DFT results

According to DFT (PBEsol), SrScRu2Ge2 (space group P4mm) has a C33 of 61.08 GPa, a C44 of 22.32 GPa, a direction-averaged Drude plasma frequency of 2.566 eV, a basal-plane Drude plasma energy ħω_p of 2.605 eV, a c-axis Drude plasma frequency of 2.486 eV and a direction-averaged ρλ of 23.19 10⁻¹⁶ Ω m².

According to DFT (PBEsol), BaAl2Cd2 (space group I4/mmm) has a C33 of 75.46 GPa, a C44 of 23.96 GPa, a direction-averaged Drude plasma frequency of 5.354 eV, a basal-plane Drude plasma energy ħω_p of 5.747 eV, a c-axis Drude plasma frequency of 4.465 eV and a direction-averaged ρλ of 14.16 10⁻¹⁶ Ω m².

At the DFT (PBEsol) level, CdHgZn2Se4 (space group P-42m) shows a C33 of 76.53 GPa, a C44 of 28.82 GPa, a Poisson's ratio (Hill) of 0.342, a longitudinal sound velocity v_l (polycrystalline) of 3.691 km/s, a transverse wave speed c_T in a polycrystalline solid of 1.809 km/s and a θ_D from elastic constants of 206.2 K.

At the DFT (PBEsol) level, Y2PdAl6 (space group P-3m1) shows a C33 of 126.3 GPa, a C44 of 38.66 GPa, a Poisson's ratio (Hill) of 0.292, a longitudinal sound velocity v_l (polycrystalline) of 5.824 km/s, a transverse wave speed c_T in a polycrystalline solid of 3.154 km/s and a θ_D from elastic constants of 394.9 K.

At the DFT (PBEsol) level, RhIn2 (space group I4/mcm) shows a C33 of 159.8 GPa, a C44 of 46.73 GPa, a Poisson's ratio (Hill) of 0.314, a longitudinal sound velocity v_l (polycrystalline) of 3.981 km/s, a transverse wave speed c_T in a polycrystalline solid of 2.073 km/s and a θ_D from elastic constants of 256.5 K.

At the DFT (PBEsol) level, TiSi4C5 (space group I-4) shows a C33 of 321.6 GPa, a C44 of 149.8 GPa, a Poisson's ratio (Hill) of 0.264, a longitudinal sound velocity v_l (polycrystalline) of 10.38 km/s, a transverse wave speed c_T in a polycrystalline solid of 5.881 km/s and a θ_D from elastic constants of 879.8 K.

According to DFT (PBEsol), ScHfCuZn (space group P4mm) has a C33 of 130.1 GPa, a C44 of 58.88 GPa, a direction-averaged Drude plasma frequency of 3.296 eV, a basal-plane Drude plasma energy ħω_p of 2.985 eV, a c-axis Drude plasma frequency of 3.844 eV and a direction-averaged ρλ of 12.74 10⁻¹⁶ Ω m².

At the DFT (PBEsol) level, Ta3Mo2 (space group R-3m) shows a C33 of 317.6 GPa, a C44 of 109.8 GPa, a direction-averaged Drude plasma frequency of 6.069 eV, a c-axis Drude plasma frequency of 5.673 eV, a direction-averaged ρλ of 8.585 10⁻¹⁶ Ω m² and a resistivity–mean free path product in the basal plane of 7.841 10⁻¹⁶ Ω m².

According to DFT (PBEsol), ZnLaNi2As2 (space group P-3m1) has a C33 of 177.6 GPa, a C44 of 47.53 GPa, a direction-averaged Drude plasma frequency of 3.401 eV, a basal-plane Drude plasma energy ħω_p of 3.489 eV, a c-axis Drude plasma frequency of 3.217 eV and a direction-averaged ρλ of 15.53 10⁻¹⁶ Ω m².

At the DFT (PBEsol) level, SrPt2ZnMg (space group I-4m2) shows a C33 of 142.9 GPa, a C44 of 33.22 GPa, a direction-averaged Drude plasma frequency of 4.886 eV, a basal-plane Drude plasma energy ħω_p of 4.409 eV, a c-axis Drude plasma frequency of 5.723 eV and a direction-averaged ρλ of 15.35 10⁻¹⁶ Ω m².

According to DFT (PBEsol), ordered Ca2Sb0.5As0.5 (space group P4/mmm) has a C33 of 84.61 GPa, a C44 of 16.40 GPa, a direction-averaged Drude plasma frequency of 2.987 eV, a basal-plane Drude plasma energy ħω_p of 2.965 eV, a c-axis Drude plasma frequency of 3.032 eV and a direction-averaged ρλ of 26.03 10⁻¹⁶ Ω m².

According to DFT (PBEsol), Ag3In (space group P-6m2) has a C33 of 154.8 GPa, a C44 of 33.17 GPa, a Poisson's ratio (Hill) of 0.369, a longitudinal sound velocity v_l (polycrystalline) of 3.616 km/s, a transverse wave speed c_T in a polycrystalline solid of 1.645 km/s and a θ_D from elastic constants of 210.1 K.

At the DFT (PBEsol) level, Cs2POF5 (space group I4mm) shows a C33 of 28.04 GPa, a C44 of 7.10 GPa, a Poisson's ratio (Hill) of 0.341, a longitudinal sound velocity v_l (polycrystalline) of 2.669 km/s, a transverse wave speed c_T in a polycrystalline solid of 1.313 km/s and a θ_D from elastic constants of 163.6 K.

At the DFT (PBEsol) level, LaPbSbO6 (space group P312) shows a C33 of 138.4 GPa, a C44 of 56.37 GPa, a Poisson's ratio (Hill) of 0.329, a longitudinal sound velocity v_l (polycrystalline) of 5.218 km/s, a transverse wave speed c_T in a polycrystalline solid of 2.633 km/s and a θ_D from elastic constants of 357.8 K.

At the DFT-LDA level, CsRbHCl (space group R3m) shows a C33 of 23.97 GPa, a C44 of 13.25 GPa, a Poisson's ratio (Hill) of 0.272, a longitudinal sound velocity v_l (polycrystalline) of 2.796 km/s, a transverse wave speed c_T in a polycrystalline solid of 1.565 km/s and a θ_D from elastic constants of 164.8 K.

At the rVV10 level, BiAsSe3 (space group R3m) shows a C33 of 48.28 GPa, a C44 of 25.38 GPa and a Poisson's ratio (Hill) of 0.262.